According to HSE06, Co_La in hexagonal lanthanum oxide (P-3m1, no. 164) (charge +2, spin 3, about Cs symmetry, nucleus: Co with 4 O at 1.79 to 1.84 Å, part of the defect and with the most spin) (remark: transition-metal guests' couplings missed their lab check; a lower, rearranged state exists; the orbital term is left out, and may be large) has a cobalt-59 hyperfine interaction tensor eigenvalue closest to zero of -119 MHz, an intermediate-magnitude principal value of the ⁵⁹Co hyperfine tensor of -121 MHz, a largest-magnitude principal value of the ⁵⁹Co hyperfine tensor of -127 MHz and a core contribution to the ⁵⁹Co Fermi-contact hyperfine constant of -134 MHz.